{"formula": "CsLi2BiBr6", "sg": "R-3", "xc": "SCAN0", "calculated min. direct gap [eV]": 5.146}
{"formula": "Sr2AuP", "sg": "R-3m", "xc": "PBEsol+D3(BJ)", "calculated min. direct gap [eV]": 0.433}
{"formula": "Ba2AsI", "sg": "R-3m", "xc": "SG4", "calculated min. direct gap [eV]": 1.074}
{"formula": "KNaCa2I2Br4", "sg": "Amm2", "xc": "TPSSh", "calculated min. direct gap [eV]": 4.475}
{"formula": "AgIn3As2S2", "sg": "P-4m2", "case": "at p = 4.5 GPa", "xc": "MN15", "calculated min. direct gap [eV]": 2.230}
{"formula": "CaHgI2", "sg": "R-3m", "case": "+4.5% (11-20) biaxial strain, out-of-plane dimension fixed", "xc": "HSE06", "calculated min. direct gap [eV]": 4.292}
{"formula": "Ca2AgO6I", "sg": "R3", "case": "[1-100] axis strained uniaxially by +4.5%", "xc": "evGW0@r2SCAN", "calculated min. direct gap [eV]": 3.773}
{"formula": "SrGa2SiN4", "sg": "I-42m", "xc": "HSE06", "calculated min. direct gap [eV]": 2.798}
{"formula": "Hg2ZnSe3", "sg": "P3m1", "case": "at 8 GPa", "xc": "r²SCAN", "remark": "doubtful: the gap is so narrow that the bands may be crossed or inverted", "calculated min. direct gap [eV]": 0.041}
{"formula": "cadmium silicon diphosphide (CdSiP2)", "sg": "Pna2_1", "xc": "AM05", "calculated min. direct gap [eV]": 1.664, "experimental value": "CdSiP2 (I-42d): smallest direct gap = 2.71 eV (300 K, reflectance spectra)"}
{"formula": "GaBP2", "sg": "R3m", "case": "+3% (0001) biaxial strain, out-of-plane dimension fixed", "xc": "evGW@r2SCAN", "calculated min. direct gap [eV]": 1.970}
{"formula": "Cd2HgZnS4", "sg": "R3m", "xc": "HSE06", "calculated min. direct gap [eV]": 1.619}
{"formula": "Mo3S3Se2Te", "sg": "Cm", "xc": "SCAN0", "calculated min. direct gap [eV]": 2.652}
{"formula": "SnFCl", "sg": "P4/nmm", "xc": "r²SCAN", "calculated min. direct gap [eV]": 3.236}
{"formula": "Ag2CdGeS2Se2", "sg": "Fmm2", "xc": "PBEsol", "remark": "doubtful: the gap is so narrow that the bands may be crossed or inverted", "calculated min. direct gap [eV]": 0.033}
{"formula": "Hf3PtS3Se5", "sg": "P3m1", "xc": "r²SCAN", "calculated min. direct gap [eV]": 1.226}